Computed values

| compound | space group | case | method | remark | result |
|---|---|---|---|---|---|
| reconstructed clean C54-TiSi2(001) after adsorption of 7.7 I per nm² | - | lateral cell area of 1.57 nm² | RPBE//r2SCAN+rVV10 | a rebuilt layer, which a real surface needn't reach | surface work function 4.83 eV; work function change relative to the unmodified surface 0.53 eV |
| Cl atom transfer from adsorbed Al(CH3)Cl to the Al-terminated Ni2Al3(10-11) surface, leaving Al(CH3)* | - | - | rev-vdW-DF2 | this method puts whole depositions too far uphill | reaction energy at infinite separation of the adsorbed species -0.47 eV |
| clean (111) surface of Au | - | reaction TiCl4 → TiCl3* + Cl* (dissociative adsorption), 1.16 nm² slab cell | RPBE//r2SCAN+rVV10 | not checked against measurements | adsorption energy of the reactant before it reacts (negative values mean binding) 0.45 eV; reaction energy relative to the separated reactants 1.58 eV |
| Si–H bond cleavage in SiH2(OH)-H by HF2⁻ in aqueous solution | - | with 3 extra explicit water molecules and 1 M etchant, via an associative route | LC-ωPBE-D3(BJ)/SMD//B3LYP-D4 | this method missed its lab check | ΔG‡ at 25 °C (maximum rise in G from the reactants or any prior minimum) 61.4 kJ/mol; log10 of the pseudo-first-order Eyring rate constant per bond in s⁻¹ at 25 °C and 1 mol/L etchant 2.0 |
| wurtzite zinc(II) oxide | - | substitutional S impurity at the O site next to a substitutional Na impurity at the Zn site, charge +3, C1 but nearly Cs symmetry, local vibrational mode: the 3rd highest of 6 found about its light atoms, mostly of atoms other than the defect's S, in a phonon gap | PBEsol at r2SCAN's lattice | its lab check passed, but had no case like this; further local modes may be missing | vibrational frequency in the harmonic approximation 332 cm^-1 |
| aluminium arsenide (AlAs) | F-43m, cubic | recoil event initiated on the aluminum sublattice, 10.9 eV PKA bonded to 4 As, 144-atom supercell, 0 K, recoil along [-1 1 0.2], 43° from the direction to a bonded neighbor, impact parameter 0.6 Å relative to the Al atom 4.0 Å ahead, single trajectory | r2SCAN molecular dynamics | - | potential energy relative to the perfect crystal at 3.84 fs 0.52 eV; potential energy relative to the perfect crystal at 5.15 fs 0.91 eV; potential energy relative to the perfect crystal at 7.84 fs 1.94 eV; potential energy relative to the perfect crystal at 10.71 fs 3.06 eV; potential energy relative to the perfect crystal at 17.05 fs 3.78 eV; potential energy relative to the perfect crystal at 23.72 fs 3.58 eV |
| Rh(111) with 1.0×10¹⁴ cm⁻² F adsorbed on the terrace | - | etch step *RhF3 + *F → RhF4(g) (the Rh is an adatom, and takes F from the terrace), lateral cell area of 0.99 nm² | r2SCAN+rVV10 | not checked against measurements; r2SCAN+rVV10's magnetism here may be an artefact; the initial surface has a lower form; the open-shell product is less sure | reaction energy to the separated products 3.98 eV |
| α-quartz silicon dioxide | - | O vacancy next to a substitutional S impurity at the O site, charge -1, spin 1/2, about C1 symmetry, nucleus: O with 2 Si at 1.58 to 1.68 Å, 3.8 Å from the atom with the most spin | r2SCAN on HSE06 geometries | a lower, rearranged state exists; in a test radical the isotropic part was over 25% off the all-electron value | isotropic hyperfine interaction with the oxygen-17 nucleus -106 MHz; axial component of the ¹⁷O hyperfine tensor, (A∥ − A_iso)/2 -7.90 MHz |
| aqueous Si(SiH3)3-H + HF2⁻ reaction (Si-H cleavage, Si cluster model) | - | with 4 extra explicit water molecules and 1 M etchant, via an associative route | ωB97M-V/C-PCM//B3LYP-D4 | this method missed its lab check | relative Gibbs energy of the pre-reactive complex (25 °C, separated reactants as zero) 34.1 kJ/mol; ΔG_TS1 vs. isolated reactants (Si–F bond making plus 2 H transfers, T = 25 °C) 71.0 kJ/mol; free energy of the adduct intermediate relative to the isolated reactants at 25 °C 64.9 kJ/mol; ΔG‡ of TS2 (Si–H scission with H transfer, 25 °C) measured from the separated reactants 99.7 kJ/mol; ΔG(separated reactants → product complex) at 25 °C -28.1 kJ/mol |
| atomic Cl adsorbed on IrSi(011) (indexed with b < a < c, Si termination) pre-dosed to 4.4 PF3 per nm² | - | simulation cell of 1.57 nm² in the surface plane | rev-vdW-DF2 | - | closest Cl(ads)–Si(surf) contact 2.10 Å |
| diamond-cubic Ge | Fd-3m | Ga on Ge's site next to Si on Ge's site, at the measured lattice, charge -1, C3v symmetry, local vibrational mode: the highest of 2, mainly a stretch of Ga-Si | r2SCAN | - | harmonic vibrational frequency shift on substituting ³⁰Si for the defect's ²⁸Si -10.4 cm^-1 |
| As atom replacing Si at the coincident-lattice interface between tetragonal MoSi2(110) and the N-terminated (000-1) face of wurtzite AlN | - | interfacial solute density of one atom per 0.71 nm², 4:9 surface cells in coincidence at 0.1°, AlN side strained by -2.8% and -3.1% | r2SCAN | not checked against measurements; an idealized interface, with no sites tried inside the AlN | solute binding energy at the most stable site relative to a substitutional site in bulk MoSi2, negative if bound -0.60 eV |
| hydroxylated hexagonal La2O3(0001) (10.0 OH/nm²) | - | surface O atom (bonded to H and 2 La, and to Ta of the adsorbate; 0.1 Å above the adsorbate-free surface's top heavy atom) beside the adsorbed product of the step O-Ta(NtBu)(NEt2)2* + H2O → O-Ta(NtBu)(NEt2)(OH)* + HNEt2 (earlier: Ta(NtBu)(NEt2)3 binds at O-H and loses NEt2 as HNEt2), surface concentration Γ = 0.83 nm⁻² | r2SCAN ΔSCF on r2SCAN+rVV10 geometries | its lab check passed, but had no case like this; one of several forms of this termination; the surface is metastable, as it has a lower form; the substrate's O line converged slowly; the product may have lower forms | O 1s XPS shift due to initial-state effects, measured from the substrate's own peak 1.43 eV |
| zinc-blende SiGe | - | Si vacancy next to a substitutional Sn impurity at the Ge site, an ordered alloy, charge 0, spin 1, about C3v symmetry, nucleus: Si with 4 Ge at 2.40 Å, 5.99 Å from the atom with the most spin, mean of 6 alike | HSE06 | the ground state is unsure; probably depends on the cell's size | spin-up minus spin-down electron count in the atom's Voronoi cell 0.010 electrons; spin-up minus spin-down p occupation in the atom's PAW sphere 0.005 electrons |
| C | Fd-3m | S on C's site next to S on C's site, charge +1, spin 1/2, about C2h symmetry, nucleus: C with 4 C at 1.52 to 1.55 Å, 3.91 Å from the atom with the most spin, mean of 4 alike | PBEsol on HSE06 geometries | - | isotropic ¹³C hyperfine coupling constant 6.46 MHz; ¹³C anisotropic hyperfine parameter b (A∥ = a + 2b) 0.66 MHz; spin-up minus spin-down electron count in the atom's Voronoi cell 0.007 electrons |
| reaction of RuF5 with HBr to form RuBrF4 and HF in the gas phase | - | - | ωB97X-D3(BJ) | - | ΔS_rxn at 298 K and 1 bar -4.9 J/(mol K); change in zero-point energy on reaction 4.7 kJ/mol |
| atomic H adsorbed on Al/Ni-terminated NiAl(110) precovered with 12.8 H per nm² | - | simulation cell of 0.94 nm² in the surface plane | RPBE//rev-vdW-DF2 | the same calculation in rev-vdW-DF2 missed its lab check on clean surfaces | ΔE_form, H2(g) reference 0.10 eV; E_ads − E_ads(clean surface), positive if weaker 0.28 eV |
| rhodium monosilicide (RhSi) | Pnma, orthorhombic | one Br atom captured by the Rh monovacancy | r2SCAN | not checked against measurements; the lowest interstitial has a host atom off its site, which may take a high barrier to reach; the small cell strains the interstitial, raising its energy | log₁₀(N_vac/N_host) for a trapped Br fraction of 0.5 at T = 100 °C -45.5; log₁₀(N_vac/N_host) for a trapped Br fraction of 0.5 at T = 400 °C -25.1; log₁₀(N_vac/N_host) for a trapped Br fraction of 0.5 at T = 800 °C -15.6 |
| substitutional indium on an tungsten site in a-W64B20N16 | - | site-averaged | RPBE on r2SCAN geometries | not checked against measurements; a learned potential made the glass | formation energy of the substitutional atom, bulk In and W references 2.48 eV |
| non-crystalline In–Ga–Zn oxide with [In]:[Ga]:[Zn] = 4:1:1 | - | O atom (bonded to 4 In; 3.01 Å from the defect) (the higher in coupling of 2 such) at an O vacancy with one H 2.9 Å away (charge -1; as H on metal; the missing O was bonded to 3 In and 1 Zn; the metals nearest to the vacant site are In at 1.9 Å, In at 2.1 Å, Zn at 2.2 Å, In at 2.2 Å and In at 3.6 Å) | LAK on r2SCAN geometries | such values missed their lab check; a learned potential made the glass; it may ionize in a larger cell; metals trap two of the electrons, and in HSE06 such forms are almost never as stable as charge +1; the sign means little, as η is near 1 | ¹⁷O quadrupolar coupling constant C_Q -1.78 MHz |
| cerium-doped HfO2, orthorhombic, space group Pbcn (No. 60), 12.5% cation-site doping | - | epitaxially strained to the (001) plane of the polar phase at -2% biaxial strain, in its own lowest-energy orientation, single Hf28Ce4O64 SQS | r2SCAN | not checked against measurements | smallest of the three pseudocubic lattice parameters 4.983 Å; intermediate axis length of the pseudocubic unit cell 5.183 Å; longest pseudocubic axis 5.743 Å |
| initially clean m-HfO2(-111) carrying 10.7 added HCl per nm² | - | recoil ejection of HCl from the surface, HCl launched outward along the normal with 0.4301 eV, all its atoms at one velocity, no covalent anchoring, Cl sitting 2.95 Å lower than the highest atom, cell area 1.31 nm², 0 K, one run | r2SCAN molecular dynamics | may be off, as the trajectory didn't conserve energy well | HCl kinetic energy perpendicular to the surface at 292.3 fs 0.17 eV; HCl kinetic energy perpendicular to the surface at 347.8 fs 0.15 eV; HCl kinetic energy perpendicular to the surface at 406.3 fs 0.13 eV |
| (CH3)2NNH2 on Cp-precovered Ir(111) (1.9 Cp/nm²) | - | simulation cell of 1.61 nm² in the surface plane | r2SCAN+rVV10//rev-vdW-DF2 | the same calculation in rev-vdW-DF2 missed its lab check on clean surfaces; the layer has a lower arrangement that the search missed | surface binding energy of the adsorbate, E_b (negative if bound) -1.60 eV |
| monoclinic zirconium oxide | P21/c, monoclinic | C interstitial, total magnetic moment 0 μB for q = +2 and 1 μB for q = +1 | r2SCAN | one charge is never the lowest (negative U); such barriers missed their lab check, and real ones can be far lower | Marcus activation energy for electron capture by the defect in charge state +2 0.00 eV |
| tantalum monoarsenide (TaAs) | I41md, tetragonal | free-standing (001) slab, 2.93 nm thick,, 20 atomic layers thick, inequivalent surfaces, Ta termination on top, T = 300 K, current ∥ the more conductive in-plane ⟨100⟩ axis | PBEsol on rescaled r2SCAN geometries | not checked against measurements | G_ball/W (ΔE_F = -0.2 eV) 12.8 G₀/nm; G_ball/W (ΔE_F = -0.1 eV) 12.1 G₀/nm; G_ball/W (ΔE_F = +0.1 eV) 6.96 G₀/nm; G_ball/W (ΔE_F = +0.2 eV) 6.29 G₀/nm |
| surface reaction Si3H8(ad) → SiH3SiH2SiH2(ad) + H(ad) on the Si termination of tetragonal WSi2(112) in the presence of preadsorbed Si (14.5 atoms per nm²) | - | simulation cell of 1.24 nm² in the surface plane | r2SCAN+rVV10//rev-vdW-DF2 | not checked against measurements; the surface itself rearranges; the layer rearranges into a lower form than its reference; an adsorbed state may be short-lived; the search may have missed a lower arrangement of the layer | reaction energy at infinite separation of the adsorbed species -1.37 eV |
| C* on Mo(100) | - | most favorable site, 1.3 C atoms nm⁻² | rev-vdW-DF2 | - | signed vertical distance of C above the clean slab's top atoms 0.60 Å; C–Mo NN distance 2.15 Å; Bader charge on C -1.26 e |
| 2H-tungsten(IV) selenide | - | H interstitial next to a substitutional Re impurity at the W site, 2H polytype, experimental lattice constants, charge state 0 | r2SCAN | such values missed their lab check, which had only other elements | mean initial-state Se 3d binding energy shift of 4 atoms at 2.2 Å from the defect centre, relative to the pristine crystal -0.02 eV; mean initial-state W 4f binding energy shift of 2 atoms at 2.6 Å from the defect centre, relative to the pristine crystal 0.13 eV; mean initial-state W 4f binding energy shift of 2 atoms at 3.4 Å from the defect centre, relative to the pristine crystal 0.08 eV; mean initial-state Se 3d binding energy shift of 2 atoms at 3.4 Å from the defect centre, relative to the pristine crystal 0.02 eV; mean initial-state Se 3d binding energy shift of 2 atoms at 3.5 Å from the defect centre, relative to the pristine crystal 0.16 eV; mean initial-state W 4f binding energy shift of 2 atoms at 4.1 Å from the defect centre, relative to the pristine crystal -0.01 eV |
| non-crystalline In–Ga–Zn oxide with [In]:[Ga]:[Zn] = 1:1:4 | - | O atom (bonded to 1 Ga and 3 Zn at 1.83 to 2.39 Å), undefected host, quenched structure no. 5 | r2SCAN with semicore states | such values missed their lab check; a learned potential made the glass; the sign means little, as η is near 1 | ¹⁷O quadrupolar coupling constant C_Q -3.58 MHz |
| an extra Mo atom in amorphous GeS2 | - | charge +3, Fermi level at mid-gap, mean over cells' lowest sites | r2SCAN | not checked against measurements; a learned potential made the glass; the guest binds to a flaw of the glass in some cells | E_sol vs. bulk Mo 2.29 eV; solution energy relative to a free Mo atom -3.33 eV |
| zircon-type hafnium orthosilicate | - | O vacancy next to a substitutional La impurity at the Hf site, charge -2, spin 1/2, about Cs symmetry, nucleus: O with 1 Si at 1.62 Å, 1 Hf at 2.08 Å and 1 La at 2.48 Å, 5.16 Å from the atom with the most spin, mean of 2 alike | DD-PBE0 on HSE06 geometries | - | isotropic hyperfine interaction with the oxygen-17 nucleus -9.15 MHz; axial component of the ¹⁷O hyperfine tensor, (A∥ − A_iso)/2 -2.17 MHz; nuclear quadrupole coupling constant of ¹⁷O -3.98 MHz; spin-up minus spin-down electron count in the atom's Voronoi cell 0.028 electrons |
| IrAl3 | P63/mmc, hexagonal | freestanding [10-10]-oriented nanowire, 0.79 nm in diameter,, 24 atoms per unit cell, composition Al18Ir6, T = 300 K, transport along the wire axis | PBEsol + non-self-consistent spin-orbit coupling on rescaled r2SCAN geometries | not checked against measurements | ballistic Landauer conductance 3.23 G₀; G_ballistic/A 0.506 ×10¹⁵ S/m²; (G_bal/A)/(G_bal/A)_bulk 1.94; ratio of electrical conductivity to that of the bulk for a common constant relaxation time 1.19 |